At the HSE06 ΔSCF on r2SCAN+rVV10 geometries level, an O atom (bonded to C, and to Zn of the surface; accepting an H bond from O) of intact adsorbed hexafluoroacetylacetone (enol) on bare amorphous InGaZnO4 (coverage 0.86 per nm²) (remark: not checked against measurements; one small patch, and a learned potential made the glass; at best metastable, as a reacted form is lower; a bond of the surface opens) shows a core-level O 1s binding-energy shift (relative to O bonded to C in gaseous Hhfac) of -0.90 eV.